Simulation summary

crystal  system  method  result
product complex of the gas-phase protolysis Nb((CH3)3CN)(N(CH3)2)3 + CH3CH(CH3)OH → Nb(CH3CH(CH3)O)((CH3)3CN)(N(CH3)2)2 + HN(CH3)2  calculated as a singlet  ωB97X-D3(BJ)  separation of the hydrogen and nitrogen atoms between which the reaction forms a bond 1.02 Å; Mayer bond order of the H–N bond formed in the reaction 0.94
transition state of the gas-phase protolysis W((CH3)3CN)2(N(CH3)2)2 + HCOOH → W((CH3)3CN)2(N(CH3)2)(HCOO) + HN(CH3)2  via the spin-singlet route  ωB97X-D3(BJ)  distance between the H and N atoms of the bond being made 1.48 Å; MBO of the forming H–N bond 0.27
transition state of the gas-phase protolysis Ru(Me-amd)2(CO)2 + HCOOH → Ru(Me-amd)(HCOO)(CO)2 + HMe-amd  singlet path; HMe-amd: N,N'-dimethylacetamidine, Me-amd: N,N'-dimethylacetamidinate  ωB97X-D3(BJ)  distance between the H and N atoms of the bond being made 1.09 Å; MBO of the forming H–N bond 0.72
transition state of the gas-phase protolysis Mo((CH3)3CN)2(N(CH3)2)2 + N2H4 → Mo((CH3)3CN)2(N(CH3)2)(NH2NH) + HN(CH3)2  via the spin-singlet route  ωB97X-D3(BJ)  distance between the H and N atoms of the bond being made 1.26 Å; MBO of the forming H–N bond 0.48
transition state of the gas-phase protolysis Si(CH3)3(N(CH3)2) + CH3C(O)OH → Si(CH3)3(OC(CH3)(O)) + HN(CH3)2  via the spin-singlet route  ωB97X-D3(BJ)  distance between the H and N atoms of the bond being made 1.03 Å; MBO of the forming H–N bond 0.88